PBE+D3(BJ) run on ordered GaSb₀.₂₅As₀.₇₅ in #215 finished: theoretical gap between filled and empty levels = 0.000 eV
DFT (LDA) run on HfSSe in #156 finished: theoretical gap between filled and empty levels = 0.085 eV
HSE03 run on In₂PN in #115, Si on the P site, 1 in every 8 substituted (remark: doubtful: the step to a band edge, which was taken from another method's bands, may not hold here) finished: theoretical gap between filled and empty levels = 0.000 eV
r2SCAN+D3(BJ) run on Zn4Se3Te in P3m1, Cl substituting for Se (site 1 of 3), 16.7% Cl finished: theoretical gap between filled and empty levels = 0.000 eV
DFT-HSE06 run on HfTe₅ in #63 finished: theoretical gap between filled and empty levels = 0.087 eV
DFT (LDA) run on ordered Sn₀.₂₅Si₀.₇₅ in #160, As on the Si site (next to 3 Si and 1 Sn), +3% equibiaxial strain in (0001) ∥ cubic {111}, replacing 1 in every 21 finished: theoretical gap between filled and empty levels = 0.000 eV
SCC-DFTB+LJ (tight binding) run on graphite (C) in #194 finished: theoretical gap between filled and empty levels = 0.000 eV
DFT-PBE run on SnGe₂SeTe₂ in #8, P on the Te site (site 1 of 2), 1 in every 8 substituted finished: theoretical gap between filled and empty levels = 0.000 eV
DFT-HSE06 run on ordered Mg₀.₅Zn₀.₅O in #156, La on the Mg site (site 2 of 2), 25% La doping finished: theoretical gap between filled and empty levels = 0.000 eV
DFT-PBEsol run on ε-FeSi finished: theoretical gap between filled and empty levels = 0.133 eV
DFT-PBEsol run on TaNb3Sb4 in Pmm2, neutral Sb vacancy (site 4 of 4), 32-atom cell finished: theoretical gap between filled and empty levels = 0.000 eV
DFT-HSE06 run on H₄CoO₂Cl₂ in #12, Te on the Cl site, 25% Te doping finished: theoretical gap between filled and empty levels = 0.000 eV, net spin moment of the cell = 5 μB, largest spin moment on one atom = 2.627 μB
DFT-PBE run on ordered Ge₀.₃₇₅Si₀.₆₂₅ in #6, neutral Ge monovacancy (site 1 of 3), supercell of 32 atoms finished: theoretical gap between filled and empty levels = 0.000 eV
r2SCANh run on Sn2S3Se in P3m1, P substituting for S (site 3 of 3), 1 in 12 finished: theoretical gap between filled and empty levels = 0.263 eV
PBE+D3 run on ordered Mg₀.₆Zn₀.₄S in #139, Ag on the Mg site (site 2 of 2), 16.7% Ag doping finished: theoretical gap between filled and empty levels = 0.000 eV
DFT-PBEsol run on In₃P₂As in #25, Sn on the P site (site 3 of 3), 1 in every 8 substituted (remark: doubtful: the moment doesn't fit the electron count, so bands are partly filled on this k-mesh) finished: theoretical gap between filled and empty levels = 0.000 eV
HSE06+D3(BJ) run on Al₆P₂NAs₃ in #157, Er on the Al site (site 1 of 3), 1 in every 18 substituted finished: theoretical gap between filled and empty levels = 1.277 eV, net spin moment of the cell = 3 μB, largest spin moment on one atom = 2.976 μB
AM05 run on In₂B₂AsP₃ in #6, Cd on the In site (next to 4 P), 25% Cd doping finished: theoretical gap between filled and empty levels = 0.000 eV
HSE06@PBE run on WS₂, neutral W monovacancy in a sheet, supercell of 36 atoms finished: theoretical gap between filled and empty levels = 0.976 eV
optB86b-vdW run on ZrTiS4 in P-3m1, neutral Zr vacancy, 24-atom cell (remark: doubtful: the moment doesn't fit the electron count, so bands are partly filled on this k-mesh) finished: theoretical gap between filled and empty levels = 0.000 eV
DFT-PBE run on ordered SnS₀.₇₅Se₀.₂₅ in #44, Sb on the Sn site (next to 5 S), 1 in every 12 substituted finished: theoretical gap between filled and empty levels = 0.000 eV
PBE0@PBE run on GaAlO₃ in #8, N on the O site (next to 3 Ga), 8.33% N doping finished: theoretical gap between filled and empty levels = 3.542 eV, net spin moment of the cell = 1 μB, largest spin moment on one atom = 0.293 μB
DFT-PBEsol run on ordered Sn₀.₂₅Si₀.₂₅Ge₀.₅ in #8, neutral Sn monovacancy (site 2 of 3), supercell of 36 atoms finished: theoretical gap between filled and empty levels = 0.000 eV
DFT-r2SCAN run on SiGe in P3m1, Sb substituting for Ge (site 3 of 8), 12.5% Sb finished: theoretical gap between filled and empty levels = 0.000 eV
DFT (LDA) run on LaAlSi in #109, neutral Si-on-Al antisite defect, supercell of 30 atoms finished: theoretical gap between filled and empty levels = 0.000 eV
PBE+D3(BJ) run on MoSSe in P-6m2, neutral S vacancy, 24-atom cell finished: theoretical gap between filled and empty levels = 0.036 eV
DFT (LDA) run on ordered CdSe₀.₅Te₀.₅ in #115 finished: theoretical gap between filled and empty levels = 0.199 eV
DFT (LDA) run on ordered MoS₁.₇₅Se₀.₂₅ in #156, Br on the S site (site 5 of 7), 3.57% Br doping finished: theoretical gap between filled and empty levels = 0.000 eV
r2SCAN+D3(BJ) run on trigonal Te in #154, substitutional Sb dopant, 5.56% Sb doping finished: theoretical gap between filled and empty levels = 0.000 eV
DFT-HSE06 run on PdTe₂ in #205, neutral Pd monovacancy, supercell of 24 atoms finished: theoretical gap between filled and empty levels = 0.000 eV
HSE06@PBE run on Ba₂F₂BrCl in #99, neutral H interstitial, supercell of 24 atoms finished: theoretical gap between filled and empty levels = 2.954 eV, net spin moment of the cell = 1 μB, largest spin moment on one atom = 0.220 μB
DFT (LDA) run on BiSb₃Se₆ in #8, neutral interstitial Sb, supercell of 30 atoms finished: theoretical gap between filled and empty levels = 0.000 eV